Calculated properties

ScInO3 (R3c, no. 161) by HSE06 => calculated band gap 4.44 eV